{"formula": "TiHfSe₄", "sg": "P-6m2, no. 187", "xc": "DFT (LDA)", "remark": "doubtful", "density of states N(E) averaged over approximately EF ± 0.2 eV [states/eV per atom]": 0.343}
{"formula": "Ni₂GeSi", "sg": "P2₁/m, no. 11", "xc": "DFT (LDA)", "density of states N(E) averaged over approximately EF ± 0.2 eV [states/eV per atom]": 0.266}
{"formula": "MoReS₂Te₂", "sg": "P-6m2, no. 187", "case": "P = 3 GPa", "xc": "rev-vdW-DF2", "density of states N(E) averaged over approximately EF ± 0.2 eV [states/eV per atom]": 0.343}
{"formula": "BaTiN₂", "sg": "P-6m2, no. 187", "xc": "DFT-PBEsol", "remark": "doubtful: it relaxed to a cell whose proportions differ from the given one's by over 8%", "density of states N(E) averaged over approximately EF ± 0.2 eV [states/eV per atom]": 0.532, "Fermi velocity averaged over the Fermi surface [10⁵ m/s]": 2.830, "spin polarization ratio near the Fermi energy [%]": 35.53, "largest local spin magnetic moment μ_spin [μB]": 0.815}
{"formula": "PbZnSe₂", "sg": "R-3m, no. 166", "case": "-3.6% (0001) biaxial strain, out-of-plane dimension fixed", "xc": "DFT (r2SCAN)", "remark": "doubtful", "density of states N(E) averaged over approximately EF ± 0.2 eV [states/eV per atom]": 0.050}
{"formula": "Hf₄WC₅", "sg": "R-3m, no. 166", "xc": "DFT (r2SCAN)", "density of states N(E) averaged over approximately EF ± 0.2 eV [states/eV per atom]": 0.179}
{"formula": "Zr₄Mo₂BN", "sg": "P-3m1, no. 164", "xc": "RPBE", "density of states N(E) averaged over approximately EF ± 0.2 eV [states/eV per atom]": 0.881}
{"formula": "Ag5CuSn2", "sg": "Pm", "case": "+0.5% uniaxial strain along [001]", "xc": "RPBE", "density of states N(E) averaged over approximately EF ± 0.2 eV [states/eV per atom]": 0.253}
{"formula": "Ag₃In₂Sn", "sg": "P4/mmm, no. 123", "case": "uniaxial [100] strain of +2.25%, laterally clamped", "xc": "DFT (r2SCAN)", "remark": "doubtful", "density of states N(E) averaged over approximately EF ± 0.2 eV [states/eV per atom]": 0.356, "ΔE vs. the undeformed cell [meV atom⁻¹]": 2.534}
{"formula": "SnTiO₂Te", "sg": "Pmm2, no. 25", "case": "P = 5 GPa", "xc": "DFT-PBEsol", "density of states N(E) averaged over approximately EF ± 0.2 eV [states/eV per atom]": 0.073}
{"formula": "W₆PtPd", "sg": "P4/mmm, no. 123", "xc": "DFT-PBEsol", "density of states N(E) averaged over approximately EF ± 0.2 eV [states/eV per atom]": 0.809}
{"formula": "Pt₂GaSb", "sg": "Pmn2₁, no. 31", "case": "(001) biaxial strain, ε = +2.4%", "xc": "DFT-PBE", "density of states N(E) averaged over approximately EF ± 0.2 eV [states/eV per atom]": 0.273}
{"formula": "AuCr2RuO4", "sg": "C2/m", "xc": "DFT-PBE", "remark": "not the ground state", "density of states N(E) averaged over approximately EF ± 0.2 eV [states/eV per atom]": 0.503, "spin polarization ratio near the Fermi energy [%]": -63.94, "largest local spin magnetic moment μ_spin [μB]": 2.360}
{"formula": "CsCl-type PdAl", "case": "(110) biaxial strain, ε = -0.5%", "xc": "DFT-PBE", "density of states N(E) averaged over approximately EF ± 0.2 eV [states/eV per atom]": 0.320, "Fermi velocity averaged over the Fermi surface [10⁵ m/s]": 10.41, "ΔE vs. the undeformed cell [meV atom⁻¹]": 0.582, "mean in-plane stress (negative in compression) [GPa]": -1.296}
{"formula": "ScVSn₂", "sg": "Pmn2₁, no. 31", "case": "non-spin-polarized", "xc": "DFT-PBEsol", "density of states N(E) averaged over approximately EF ± 0.2 eV [states/eV per atom]": 0.970, "energy relative to the solution obtained from ferromagnetic initial spins [meV per V atom]": 76.83}
{"formula": "Rh₂NiCu₂Al₅", "sg": "C2/m, no. 12", "xc": "LAK", "density of states N(E) averaged over approximately EF ± 0.2 eV [states/eV per atom]": 0.287}
{"formula": "AuTlTe₂", "sg": "I-4m2, no. 119", "xc": "r²SCAN+rVV10", "density of states N(E) averaged over approximately EF ± 0.2 eV [states/eV per atom]": 0.573, "Fermi velocity averaged over the Fermi surface [10⁵ m/s]": 5.685}
{"formula": "PbGe", "sg": "F-43m, no. 216", "xc": "AM05", "density of states N(E) averaged over approximately EF ± 0.2 eV [states/eV per atom]": 0.171, "Fermi velocity averaged over the Fermi surface [10⁵ m/s]": 7.774}
{"formula": "HfTiSi₂", "sg": "Pmmm, no. 47", "xc": "SCAN", "density of states N(E) averaged over approximately EF ± 0.2 eV [states/eV per atom]": 0.463, "Fermi velocity averaged over the Fermi surface [10⁵ m/s]": 4.657}
{"formula": "TaW", "sg": "Cmmm, no. 65", "case": "(100) biaxial strain, ε = -1.2%", "xc": "DFT-PBE", "density of states N(E) averaged over approximately EF ± 0.2 eV [states/eV per atom]": 0.722, "Fermi velocity averaged over the Fermi surface [10⁵ m/s]": 6.447, "ΔE vs. the undeformed cell [meV atom⁻¹]": 5.064, "mean in-plane stress (negative in compression) [GPa]": -4.426}
{"formula": "Mg₆Zn₂PN", "sg": "P4/mmm, no. 123", "xc": "DFT-PBE", "density of states N(E) averaged over approximately EF ± 0.2 eV [states/eV per atom]": 0.379, "G_Hill [GPa]": 26.95, "Hill-averaged Young's modulus [GPa]": 68.68, "elastic stiffness constant C11 [GPa]": 100.3, "elastic stiffness constant C12 [GPa]": 23.67, "elastic stiffness constant C13 [GPa]": 24.78}
{"formula": "Mn₃Pd₃AsP₂", "sg": "P-6, no. 174", "xc": "WC", "density of states N(E) averaged over approximately EF ± 0.2 eV [states/eV per atom]": 0.650, "spin polarization ratio near the Fermi energy [%]": -18.95, "largest local spin magnetic moment μ_spin [μB]": 3.413}
{"formula": "MgNiH₂", "sg": "P4/mmm, no. 123", "case": "(001) biaxial strain, ε = +2%", "xc": "DFT-PBEsol", "density of states N(E) averaged over approximately EF ± 0.2 eV [states/eV per atom]": 0.176, "Fermi velocity averaged over the Fermi surface [10⁵ m/s]": 7.814}
{"formula": "Pd₃Pt₅", "sg": "I4/mmm, no. 139", "case": "constrained to the Ni₅Pd₃ lattice", "xc": "DFT-PBE", "density of states N(E) averaged over approximately EF ± 0.2 eV [states/eV per atom]": 1.409}